Calculations on TiFe3PtNi (Amm2) with vdW-DF2 (remark: doubtful) yield a DOS near E_F (about ±0.2 eV) of 0.645 states/eV per atom, a spin polarization around the Fermi energy of -22.76 % and a maximum local spin moment of 2.404 Bohr magnetons. Calculations on NiO2 (P42/mnm) with HSE06 (remark: doubtful: it includes the strain energy of another functional's geometry) yield an enthalpy of formation of -0.52 eV per atom. With PET-OMat-S (machine-learned potential), we obtain for TaCoNi2Al4 (P4/mmm) an atomic volume of 13.3 A^3/atom. Calculations on CdHgZn2S4 (Aem2) with HSE06 yield an energy per atom referenced to the I-4 atomic arrangement of 3.621 meV/atom. Calculations on C7H4BrNS (P21) with HSE06+D3 yield a d_min(Br–first shell) of 1.890 Å and a longest Br bond length in the first coordination shell of 1.890 Å. With RPA@r²SCAN, we obtain for Cr2ZnC (R-3m) an enthalpy of formation of -0.02 eV per atom. Calculations on AlO (Imm2) ((010)-plane biaxial strain: -3%, cell clamped out of plane) with LAK yield a theoretical bandgap of 2.59 eV. Calculations on Rb2Cu2STe (Amm2) with PBEsol yield a m_e* of 0.33 m_0.